Computed values

r2SCAN gives an In atom (bonded to 6 O at 2.08 to 2.31 Å) in InGaZnO4 quenched into the amorphous state at 270 K ps⁻¹ (defect-free, quenched sample 8) (remark: such values missed their lab check, which had only other elements; a learned potential made the glass) a quadrupole coupling C_Q of ¹¹⁵In of -135 MHz and a field-gradient asymmetry η of 0.54.